First-principles data

| Crystal | Space group | Case | Method | Remark | Result |
|---|---|---|---|---|---|
| cubic AlTiSr2O6 | Fm-3m | - | r²SCAN | - | electronic DOS in a window of about ±0.2 eV centered on the Fermi energy 0.435 states/eV per atom |
| TaVNbRu | P4mm | on the lattice of TaVMoRu | optB88-vdW | - | electronic DOS in a window of about ±0.2 eV centered on the Fermi energy 0.695 states/eV per atom; Fermi velocity averaged over the Fermi surface 4.037 10⁵ m/s |
| orthorhombic Ge2Sn4SiC | Amm2 | uniaxial strain ∥ [100]: +1.6%, transverse dimensions constant | GGA-PBEsol | - | electronic DOS in a window of about ±0.2 eV centered on the Fermi energy 0.230 states/eV per atom; ΔE vs. the undeformed cell 1.791 meV per atom; uniaxial tensile stress (negative in compression) 1.442 GPa |
| trigonal AlGa2Pd2 | P-3m1 | - | GGA-PBEsol | - | electronic DOS in a window of about ±0.2 eV centered on the Fermi energy 0.241 states/eV per atom; isotropically averaged Drude plasma energy 5.818 eV; in-plane Drude plasma frequency 6.072 eV; c-axis Drude plasma frequency 5.271 eV; bulk resistivity × MFP, directional mean 13.77 10⁻¹⁶ Ω m²; ρλ perpendicular to the c-axis 12.80 10⁻¹⁶ Ω m² |
| trigonal ZrHfS3Te | P3m1 | - | optB86b-vdW | - | electronic DOS in a window of about ±0.2 eV centered on the Fermi energy 0.262 states/eV per atom |
| tetragonal PdLiH | P4/mmm | - | BEEF-vdW | - | electronic DOS in a window of about ±0.2 eV centered on the Fermi energy 0.145 states/eV per atom; isotropically averaged Drude plasma energy 5.487 eV; in-plane Drude plasma frequency 5.652 eV; c-axis Drude plasma frequency 5.139 eV; bulk resistivity × MFP, directional mean 15.60 10⁻¹⁶ Ω m²; ρλ perpendicular to the c-axis 15.77 10⁻¹⁶ Ω m² |
| SnGe4C | I-4m2 | - | GGA-PBEsol | doubtful: the average over energy may be far from the value at the Fermi level itself, and can even change the other way | electronic DOS in a window of about ±0.2 eV centered on the Fermi energy 0.247 states/eV per atom |
| CaPtP | P-6m2 | - | r²SCAN | - | electronic DOS in a window of about ±0.2 eV centered on the Fermi energy 0.392 states/eV per atom; Fermi velocity averaged over the Fermi surface 6.994 10⁵ m/s; isotropically averaged Drude plasma energy 5.478 eV; in-plane Drude plasma frequency 6.501 eV; c-axis Drude plasma frequency 2.346 eV; bulk resistivity × MFP, directional mean 13.49 10⁻¹⁶ Ω m² |
| rhombohedral Co2LaSi | R-3m | - | r²SCAN | - | electronic DOS in a window of about ±0.2 eV centered on the Fermi energy 0.832 states/eV per atom; Fermi velocity averaged over the Fermi surface 2.620 10⁵ m/s |
| rhombohedral PtV2C | R3m | - | MS2 | - | electronic DOS in a window of about ±0.2 eV centered on the Fermi energy 0.702 states/eV per atom; Fermi velocity averaged over the Fermi surface 2.996 10⁵ m/s |
| VRu2Mg | Fm-3m | at 10 GPa | DFT-LDA | - | electronic DOS in a window of about ±0.2 eV centered on the Fermi energy 0.855 states/eV per atom; Fermi velocity averaged over the Fermi surface 3.605 10⁵ m/s |
| Ti2PdSb3 | P-4m2 | - | GGA-PBEsol | - | electronic DOS in a window of about ±0.2 eV centered on the Fermi energy 0.755 states/eV per atom |
| hexagonal GaScCa | P6_3/mmc | - | HSE | - | electronic DOS in a window of about ±0.2 eV centered on the Fermi energy 0.118 states/eV per atom |
| tetragonal CuLi5 | P4/mmm | fixed Ag5Cu cell | optB88-vdW | - | electronic DOS in a window of about ±0.2 eV centered on the Fermi energy 0.422 states/eV per atom |
| orthorhombic CaAu | Cmcm | - | r²SCAN | - | electronic DOS in a window of about ±0.2 eV centered on the Fermi energy 0.504 states/eV per atom; isotropically averaged Drude plasma energy 4.082 eV; bulk resistivity × MFP, directional mean 18.69 10⁻¹⁶ Ω m² |
| cubic SnPt6Sb | Fm-3m | - | mBEEF | - | electronic DOS in a window of about ±0.2 eV centered on the Fermi energy 0.435 states/eV per atom |